Simulation summary

[r²SCAN] Ru4LaCaSi4 in #123: volume = 17.4 Å³ per atom
[r²SCAN] Ba4Nb12O19 in Cmmm: density = 6.99 g/cm³, energy above competing phases = 18 meV/atom, cohesive energy = 6.67 eV/atom, states at Fermi level = 0.17 per eV per atom
[GGA-PBEsol] CaIrB in P42/mmc: density = 7.83 g/cm³, energy above competing phases = 616 meV/atom, states at Fermi level = 0.36 per eV per atom
[r²SCAN] Nb (niobium metal) in #191: bulk modulus = 171 GPa [observed: Nb (bcc, Im-3m): bulk modulus 170.2 GPa]
[r²SCAN] Ni3Ti3Sb4 in #220: energy of formation = -0.43 eV per atom
[r2SCAN+rVV10] InScSe2(0001) in #194: ionization potential = 4.40 eV
[r²SCAN] CoAl3 in Cmcm, no spin: energy of formation = -0.32 eV per atom [observed: CoAl3 (phase not stated): formation enthalpy -36.4 kcal/mol (298 K)]
[r²SCAN] BiTiRuO6 in P312, neutral Ti vacancy: change of the net moment by a vacancy = 3.88 μB